| Compound | Symmetry | Case | Theory | Remark | Result |
|---|---|---|---|---|---|
| FrIBrCl | R3m | neutral chlorine self-interstitial, 32-atom supercell | DFT (r2SCAN) | - | calculated gap between filled and empty levels 0.814 eV |
| AgCuHgSnTe4 | I-4 | neutral vacancy on the mercury sublattice, 32-atom supercell | DFT (r2SCAN) | - | calculated gap between filled and empty levels 0.000 eV |
| Ga2Al2P3Sb | P3m1 | - | r2SCAN-L | - | calculated gap between filled and empty levels 0.135 eV |
| Rb4AuI2Cl | P2/m | selenium atom occupying a chlorine lattice site, 1 out of 4 | revM11 | - | calculated gap between filled and empty levels 6.491 eV; net spin moment of the cell 1 μB |
| tetradymite-type Sb2SeTe2 | R-3m | germanium atom occupying a tellurium lattice site, 1 out of 14 | optB86b-vdW | doubtful: the k-points may have missed a band edge, or a crossing of bands | calculated gap between filled and empty levels 0.034 eV |
| stannite-type Cu2ZnSiTe4 | - | gold atom occupying a silicon lattice site, 1 out of 4 | DFT (r2SCAN) | - | calculated gap between filled and empty levels 0.000 eV |
| ordered InP0.875Sb0.125 | R3m | neutral antimony antisite on the phosphorus site (site 6 of 7), 48-atom supercell | DFT (r2SCAN) | - | calculated gap between filled and empty levels 0.000 eV |
| nevskite (BiSe) | P-3m1 | - | vdW-DF-cx | - | calculated gap between filled and empty levels 0.000 eV |
| AlVO4 | Pnc2 | neutral aluminum antisite on the vanadium site, 24-atom supercell | DFT (r2SCAN) | - | calculated gap between filled and empty levels 0.236 eV |
| Mg3V2O8 | Cmce | P substituting for O (site 1 of 3), 1 in 16 | HSE12 | doubtful: the step to a band edge, which was taken from another method's bands, may not hold here | calculated gap between filled and empty levels 0.087 eV |
| dittmarite-type KH2CoPO5 | - | neutral phosphorus antisite on the cobalt site, 40-atom supercell | DFT (PBEsol) | - | calculated gap between filled and empty levels 0.140 eV |
| CuMoO4-III | - | selenium atom occupying a copper lattice site, 1 out of 4 | hybrid DFT (HSE06) | not the ground state | calculated gap between filled and empty levels 0.781 eV; net spin moment of the cell 1 μB; largest spin moment on one atom 0.778 μB |
| Rb2Ti6O13 | C2/m | neutral vacancy on the titanium sublattice (site 1 of 3), 42-atom supercell | DFT (LDA) | - | calculated gap between filled and empty levels 1.143 eV |
| ordered Sn0.125Ge0.75Si0.125 | Pm | antimony atom occupying a tin lattice site, 1 out of 4 | hybrid DFT (HSE06) | - | calculated gap between filled and empty levels 0.000 eV |
| LaAuBi | P6_3/mmc | indium atom occupying a gold lattice site, 1 out of 12 | r2SCAN+rVV10 | - | calculated gap between filled and empty levels 0.000 eV |
| SnGe10Si | Cm | neutral vacancy on the germanium sublattice (site 5 of 10), 36-atom supercell | hybrid DFT (HSE06) | - | calculated gap between filled and empty levels 0.000 eV |